DFT results

Within ωB97X-D3(BJ), gaseous Mo(NtBu)2(NH2)2⁺ (doublet, cation of: diamidobis(tert-butylimido)molybdenum) is found to have a ZPVE of 8.298 eV.
[ZrF₂(OH)₂(H₂O)₂] = [ZrF₂(OH)₃(H₂O)]⁻ + H⁺ in aqueous solution was studied in ωB97M-V/SMD//B3LYP-D4 with 12 explicit outer waters (remark: this method missed its lab check; the method's mean absolute error on like measurements is 1.6 log units), where its pKa value at 25 °C equals 6.1 and its standard reaction Gibbs energy at 25 °C equals 34.9 kJ mol⁻¹.